Calculations on the reaction O-SiMe3* + ZrCl4 → O-ZrCl3* + SiMe3Cl (inhibitor's displacement; following O-H* + SiMe3(NMe2) → O-SiMe3* + HNMe2; the grafted Si is bonded to one O of the surface) on α-cristobalite SiO2(101) with 4.9 single silanols per nm² (1.63 nm² cell) with r²SCAN+rVV10 yield a Bader charge of the reacting O atom at the transition state of -1.55 e, a Bader charge of the reacting Si atom at the transition state of 2.82 e, a Bader charge of the reacting Zr atom at the transition state of 2.52 e and a Bader charge of the reacting Cl atom at the transition state of -0.63 e.
With rev-vdW-DF2, we obtain for the decomposition of adsorbed Al(N(CH₃)₂)2F to adsorbed Al(N(CH₃)₂)F and adsorbed N(CH₃)₂ on the Al-terminated (110) surface of γ-TiAl (remark: this method puts whole depositions too far uphill) a reaction energy (each species adsorbed separately) of 0.31 eV.
Calculations on the reaction Co(tmeda)Cl* → CoCl* + tmeda* on Al/Co-terminated CoAl(110) (tmeda: tetramethylethylenediamine) with harmonic transition-state theory on optB88-vdW//rev-vdW-DF2 (remark: the same calculation in rev-vdW-DF2 missed its lab check on barriers; the program warned about an electronic state; only an estimate, as no saddle converged) yield a log10 of the backward rate constant in s⁻¹ (300 °C, per site at unit coverages) of 8.4.
Calculations on the gas-phase reaction P(OiPr)3 + H2O → P(OH)(OiPr)2 + iPrOH with transition-state theory on ωB97M-V//PBE0-D3(BJ) (remark: not checked against measurements; the barrier from the reactants' complex may be much higher) yield a log10 of the rate per molecule in s⁻¹ under 100 Pa of the co-reactant (200 °C) of -16.4, a log10 of the rate per molecule in s⁻¹ under 100 Pa of the co-reactant (300 °C) of -13.2 and a log10 of the rate per molecule in s⁻¹ under 100 Pa of the co-reactant (400 °C) of -11.0.